Computed values

Ni3Ga2Si (P4/mmm) by a learned potential, on a structure that the potential relaxed and DFT didn't -> volume after relaxation with a machine-learning interatomic potential instead of DFT 11.66 Å³/atom, MLIP formation energy (MLIP-relaxed structure, no DFT relaxation) -0.417 eV atom⁻¹, machine-learned force field energy above the hull of competing phases (MLFF-optimised geometry, not optimised by DFT) 81 meV per atom
Ba2SnO4 (No. 123) by DFT (r2SCAN) -> E_f -2.6 eV atom⁻¹
(131) orthorhombic La4Ni3O10 surface (No. 64) by DFT (r2SCAN) -> electron work function 4.7 eV
Ba12V4O19 (No. 12) by DFT (r2SCAN) -> E_f -2.9 eV atom⁻¹